- zinc blende GaP (F-43m, no. 216), Os substitutional on Ga, net magnetization 0 μB (q = +1), 1 μB (q = 0): DD-r²SCAN (remark: from an extrapolated curve; such barriers missed their lab check, and real ones can be far lower) classical electron trapping barrier from configuration-coordinate potential energy curves, defect charge +1 before capture 1.77 eV
- monoclinic HfO2 (P21/c), Al on Hf's site next to Al on Hf's site, net spin 1 μB at charge -1 and 0 μB at charge -2, in a metastable form at charge -2: HISS (remark: one charge is never the lowest (negative U); one vibration describes it poorly; the carrier changes its orbital on the way; the host also self-traps holes; from an extrapolated curve; such barriers missed their lab check, and real ones can be far lower) classical barrier to hole trapping by the defect in charge state -2, from configuration-coordinate curves 0.00 eV
- wurtzite ZnO (P63mc, no. 186), Re substitutional on Zn, net magnetization 2 μB (q = +3), 3 μB (q = +2): HISS (remark: from an extrapolated curve; such barriers missed their lab check, and real ones can be far lower) classical electron trapping barrier from configuration-coordinate potential energy curves, defect charge +3 before capture 0.03 eV, Marcus activation energy for electron capture by the defect in charge state +3 0.03 eV, Eb (Marcus), hole capture, q = +2 0.15 eV
- hafnon (HfSiO4), antisite Si on the Hf sublattice, net magnetization 2 μB (q = +2), 1 μB (q = +1): DD-r²SCAN (remark: the same atoms are lower as another defect; a real capture probably passes through an excited state; the carrier moves to other atoms on the way, and a lower barrier may exist; such barriers missed their lab check, and real ones can be far lower) classical barrier to hole trapping by the defect in charge state +1, from configuration-coordinate curves 0.00 eV, Eb (Marcus), hole capture, q = +1 0.00 eV
- zinc blende BN, Ni substitutional on B, net magnetization 2 μB (q = +1), 3 μB (q = 0): HSE06 (remark: the carrier changes its orbital on the way; from an extrapolated curve; such barriers missed their lab check, and real ones can be far lower) classical barrier to hole trapping by the defect in charge state 0, from configuration-coordinate curves 0.02 eV
- wurtzite GaN (P63mc, no. 186), P substitutional on N paired with the Ga self-interstitial, total magnetic moment 0 μB for q = +3 and 1 μB for q = +2, metastable configuration at q = +3: r²SCAN (remark: one charge is never the lowest (negative U); from an extrapolated curve; such barriers missed their lab check, and real ones can be far lower) classical electron trapping barrier from configuration-coordinate potential energy curves, defect charge +3 before capture 0.16 eV
- β-Si3N4, C substitutional on N paired with a missing N atom, on N bonded to 3 Si at 1.74 Å on average and N bonded to 3 Si at 1.74 Å on average, magnetization 1 μB per cell at charge -1 and 0 μB per cell at charge -2, not the lowest-energy form at charge -1: r²SCAN (remark: the pair isn't bound at some charges; from an extrapolated curve; such barriers missed their lab check, and real ones can be far lower) classical barrier to hole trapping by the defect in charge state -2, from configuration-coordinate curves 2.02 eV
- ordered Hf0.5Zr0.5O2 (Pc, no. 7), Ag substitutional on Hf, net magnetization 1 μB (q = 0), 0 μB (q = -1): HISS (remark: from an extrapolated curve; such barriers missed their lab check, and real ones can be far lower) classical electron trapping barrier from configuration-coordinate potential energy curves, defect charge 0 before capture 1.89 eV
- bixbyite In2O3 (Ia-3, no. 206), Y substitutional on In, indium site having 6 oxygen neighbours, mean distance 2.19 Å, excess of spin-up over spin-down worth 1 μB at charge +1 and 0 μB at charge 0: HSE06 (remark: such barriers missed their lab check, and real ones can be far lower) classical electron trapping barrier from configuration-coordinate potential energy curves, defect charge +1 before capture 0.14 eV
- 4H-SiC (P63mc, no. 186), H interstitial defect paired with an O interstitial defect, total magnetic moment 1 μB for q = 0 and 0 μB for q = -1, metastable configuration at q = 0: HSE06 (remark: one charge is never the lowest (negative U); such barriers missed their lab check, and real ones can be far lower) classical electron trapping barrier from configuration-coordinate potential energy curves, defect charge 0 before capture 0.84 eV, Marcus activation energy for electron capture by the defect in charge state 0 1.37 eV, Eb (Marcus), hole capture, q = -1 0.01 eV
- cubic GaAs, Te substitutional on As paired with a missing As atom, net magnetization 1 μB (q = +1), 0 μB (q = 0): HISS (remark: one charge is never the lowest (negative U); one vibration describes it poorly; from an extrapolated curve; such barriers missed their lab check, and real ones can be far lower) classical barrier to hole trapping by the defect in charge state 0, from configuration-coordinate curves 0.00 eV, Eb (Marcus), hole capture, q = 0 0.00 eV
- monoclinic ZrO2, Cl substitutional on O, oxygen site having 3 zirconium neighbours, mean distance 2.09 Å, excess of spin-up over spin-down worth 0 μB at charge +1 and 1 μB at charge 0: HSE06 (remark: from an extrapolated curve; such barriers missed their lab check, and real ones can be far lower) classical electron trapping barrier from configuration-coordinate potential energy curves, defect charge +1 before capture 0.04 eV, Marcus activation energy for electron capture by the defect in charge state +1 0.05 eV
- sapphire (Al2O3), Hf substitutional on Al paired with a H interstitial defect, net magnetization 1 μB (q = +1), 0 μB (q = 0): HSE06 (remark: one charge is never the lowest (negative U); such barriers missed their lab check, and real ones can be far lower) classical electron trapping barrier from configuration-coordinate potential energy curves, defect charge +1 before capture 1.63 eV, Marcus activation energy for electron capture by the defect in charge state +1 1.48 eV, classical barrier to hole trapping by the defect in charge state 0, from configuration-coordinate curves 0.38 eV, Eb (Marcus), hole capture, q = 0 0.29 eV
- zinc blende GaSb, missing Ga atom, net magnetization 1 μB (q = -2), 0 μB (q = -3): HSE06 (remark: such barriers missed their lab check, and real ones can be far lower) classical electron trapping barrier from configuration-coordinate potential energy curves, defect charge -2 before capture 0.11 eV, Marcus activation energy for electron capture by the defect in charge state -2 0.21 eV, Eb (Marcus), hole capture, q = -3 0.50 eV
- diamond cubic Si (Fd-3m, no. 227), substitutional Bi paired with substitutional Sb, net magnetization 0 μB (q = +2), 1 μB (q = +1): HSE06 (remark: the pair isn't bound at some charges; from an extrapolated curve; such barriers missed their lab check, and real ones can be far lower) classical barrier to hole trapping by the defect in charge state +1, from configuration-coordinate curves 1.45 eV
- w-AlN, Hf substitutional on Al, net magnetization 1 μB (q = 0), 2 μB (q = -1): r²SCAN (remark: the spin is unsure; such barriers missed their lab check, and real ones can be far lower) classical electron trapping barrier from configuration-coordinate potential energy curves, defect charge 0 before capture 0.22 eV, Marcus activation energy for electron capture by the defect in charge state 0 0.21 eV
- cubic Y2O3 (Ia-3), Si on Y's site, on the Y site with 6 O neighbours at a mean 2.28 Å, net spin 1 μB at charge +2 and 0 μB at charge +1: r²SCAN (remark: such barriers missed their lab check, and real ones can be far lower) classical electron trapping barrier from configuration-coordinate potential energy curves, defect charge +2 before capture 2.36 eV
- cubic Sc2O3 (Ia-3), Mg on Sc's site, on the Sc site with 6 O neighbours at a mean 2.12 Å, net spin 1 μB at charge 0 and 0 μB at charge -1, in a metastable form at charge 0: DD-r²SCAN (remark: the same atoms are lower as another defect; from an extrapolated curve; such barriers missed their lab check, and real ones can be far lower) classical barrier to hole trapping by the defect in charge state -1, from configuration-coordinate curves 0.00 eV, Eb (Marcus), hole capture, q = -1 0.01 eV
- zinc blende InP, Ge substitutional on P, net magnetization 1 μB (q = 0), 0 μB (q = -1): DD-r²SCAN (remark: such barriers missed their lab check, and real ones can be far lower) classical electron trapping barrier from configuration-coordinate potential energy curves, defect charge 0 before capture 0.65 eV
- argutite (GeO2), Ir substitutional on Ge, net magnetization 2 μB (q = +1), 1 μB (q = 0): r²SCAN (remark: such barriers missed their lab check, and real ones can be far lower) classical electron trapping barrier from configuration-coordinate potential energy curves, defect charge +1 before capture 0.36 eV, Marcus activation energy for electron capture by the defect in charge state +1 0.37 eV, classical barrier to hole trapping by the defect in charge state 0, from configuration-coordinate curves 0.01 eV, Eb (Marcus), hole capture, q = 0 0.01 eV
- β-Ga2O3 (C2/m, no. 12), Zr substitutional on Ga paired with a missing Ga atom, on Ga bonded to 4 O at 1.84 Å on average and Ga bonded to 4 O at 1.84 Å on average, magnetization 1 μB per cell at charge -1 and 0 μB per cell at charge -2, not the lowest-energy form at charge -1: HISS (remark: it has rearranged away from the named sites; one charge is never the lowest (negative U); the host also self-traps holes; from an extrapolated curve; such barriers missed their lab check, and real ones can be far lower) classical barrier to hole trapping by the defect in charge state -2, from configuration-coordinate curves 0.10 eV
- MgO (Fm-3m, no. 225), Ag substitutional on Mg, net magnetization 2 μB (q = +1), 1 μB (q = 0): HSE06 (remark: such barriers missed their lab check, and real ones can be far lower) classical barrier to hole trapping by the defect in charge state 0, from configuration-coordinate curves 0.09 eV, Eb (Marcus), hole capture, q = 0 0.06 eV
- low quartz (SiO2), Al substitutional on Si paired with a Sn substitutional on Si, net magnetization 1 μB (q = 0), 0 μB (q = -1): r²SCAN (remark: the pair isn't bound at some charges; from an extrapolated curve; such barriers missed their lab check, and real ones can be far lower) classical barrier to hole trapping by the defect in charge state -1, from configuration-coordinate curves 0.03 eV, Eb (Marcus), hole capture, q = -1 0.01 eV
- sphalerite (ZnS), Ag substitutional on Zn, net magnetization 1 μB (q = 0), 0 μB (q = -1): r²SCAN (remark: from an extrapolated curve; such barriers missed their lab check, and real ones can be far lower) classical barrier to hole trapping by the defect in charge state -1, from configuration-coordinate curves 0.14 eV